Computed values

DFT-HSE06 gives B_C near the interface of SiO$_{2}$ with the polar (0001) and (000-1) faces of 4H-SiC (1.3 Å into the 4H-SiC from interface 1, the Si face, (0001), of 4H-SiC against SiO2) (remark: one site in one model; shallow levels aren't counted) an equilibrium charge state for E$_{F}$ = E$_{VBM}$ of 4H-SiC of 0.00 e and a stable defect charge in the n-type limit (E$_{F}$ = E$_{CBM}$) of 4H-SiC of -1 e.